Computed values

HSE gives Na5Al2 (space group R-3m) a density of states within about 0.2 eV of the Fermi level of 0.404 states/eV per atom, a shear modulus (Hill average) of 7.60 GPa, a Young's modulus (Hill average) of 19.82 GPa, an elastic constant C11 of 35.86 GPa, an elastic constant C12 of 8.43 GPa and an elastic constant C13 of 3.85 GPa.
HSE gives Zr3PtRh2Zn3 (space group P-62m) a density of states within about 0.2 eV of the Fermi level of 0.556 states/eV per atom.
r²SCAN predicts that Ti3Cu (space group Fm-3m) (on the lattice of Ti3Ir) (remark: doubtful: the cells may be in different spin or electronic states, so their differences needn't come from the stated change) has a density of states within about 0.2 eV of the Fermi level of 1.010 states/eV per atom and a mean Fermi velocity of 2.022 10⁵ m/s.
GGA-PBEsol gives Zr4CN3 (space group Amm2) (on the lattice of Nb4CN3) a density of states within about 0.2 eV of the Fermi level of 0.564 states/eV per atom.
r2SCAN+rVV10 predicts that HfSeTe (space group P3m1) (+1.2% uniaxial strain along [11-20]) has a density of states within about 0.2 eV of the Fermi level of 0.176 states/eV per atom.
HSE gives VCo2Zn (space group P4/mmm) a density of states within about 0.2 eV of the Fermi level of 0.581 states/eV per atom and a mean Fermi velocity of 2.947 10⁵ m/s.
PBEsol+SOC predicts that VW2CN2 (space group C2) (at 5 GPa) has a density of states within about 0.2 eV of the Fermi level of 0.328 states/eV per atom.
optB86b-vdW gives V2GaC (space group R-3m) a density of states within about 0.2 eV of the Fermi level of 0.628 states/eV per atom and a mean Fermi velocity of 3.128 10⁵ m/s.
r²SCAN gives ScCu2Si2 (space group I4/mmm) a density of states within about 0.2 eV of the Fermi level of 0.209 states/eV per atom, a Drude plasma energy (mean over directions) of 4.519 eV, a Drude plasma energy (in the basal plane) of 4.682 eV, a Drude plasma energy (along c) of 4.174 eV, a resistivity times mean free path, ρλ (mean over directions) of 18.57 10⁻¹⁶ Ω m² and a resistivity times mean free path, ρλ (in the basal plane) of 18.44 10⁻¹⁶ Ω m².
HISS predicts that SrCu3Zn2 (space group P6/mmm) (on the lattice of SrRh3Zn2) has a density of states within about 0.2 eV of the Fermi level of 0.281 states/eV per atom.
rev-vdW-DF2 predicts that ScRhCuAu (space group Pmmm) has a density of states within about 0.2 eV of the Fermi level of 0.139 states/eV per atom.
AM05 gives NiAlGe (space group F-43m) a density of states within about 0.2 eV of the Fermi level of 0.339 states/eV per atom and a mean Fermi velocity of 8.997 10⁵ m/s.
r2SCAN+SOC gives Y2Fe2CSi2 (space group C2/m) (at 6 GPa) a density of states within about 0.2 eV of the Fermi level of 0.424 states/eV per atom.
TM gives MgNbRh2 (space group P4/mmm) a density of states within about 0.2 eV of the Fermi level of 0.910 states/eV per atom and a mean Fermi velocity of 3.635 10⁵ m/s.
GGA-PBEsol gives SrHfCu4Al2 (space group P-6m2) (on the lattice of CaHfCu4Al2) a density of states within about 0.2 eV of the Fermi level of 0.475 states/eV per atom.
PBEsol+SOC predicts that CoGe2N2S2 (space group C2/m) (at 2 GPa) has a density of states within about 0.2 eV of the Fermi level of 0.373 states/eV per atom.
HSEsol predicts that Sc4SiGeS2 (space group I-4m2) has a density of states within about 0.2 eV of the Fermi level of 0.133 states/eV per atom.
PBEsol+SOC predicts that FeCo2Pb (space group Fm-3m) (on the lattice of FeCo2Ge) has a density of states within about 0.2 eV of the Fermi level of 1.498 states/eV per atom, a largest spin moment on one atom of 2.627 μB and a largest orbital moment on one atom, in size of 0.077 μB.
WC gives Ag5InGe (space group P4/mmm) a density of states within about 0.2 eV of the Fermi level of 0.354 states/eV per atom.
HSE03 gives GeSn6C (space group P3m1) (-1.2% biaxial strain in the (0001) plane) a density of states within about 0.2 eV of the Fermi level of 0.238 states/eV per atom, an energy relative to the unstrained cell of 2.800 meV/atom and a mean in-plane stress, positive in tension of -1.286 GPa.
rev-vdW-DF2 predicts that MgScPt (space group Cmcm) has a density of states within about 0.2 eV of the Fermi level of 0.631 states/eV per atom.
LDA (VWN) predicts that Sn2TiSe4Te2 (space group C2/m) has a density of states within about 0.2 eV of the Fermi level of 0.383 states/eV per atom.
GGA-PBEsol predicts that WC-type molybdenum phosphide (+1.5% biaxial strain in the (0001) plane) has a density of states within about 0.2 eV of the Fermi level of 0.428 states/eV per atom, a mean Fermi velocity of 5.794 10⁵ m/s, a Drude plasma energy (mean over directions) of 5.376 eV, a Drude plasma energy (in the basal plane) of 5.139 eV, a Drude plasma energy (along c) of 5.822 eV and a resistivity times mean free path, ρλ (mean over directions) of 11.11 10⁻¹⁶ Ω m².
LDA (VWN) gives Sc3As2 (space group R-3m) a density of states within about 0.2 eV of the Fermi level of 0.886 states/eV per atom.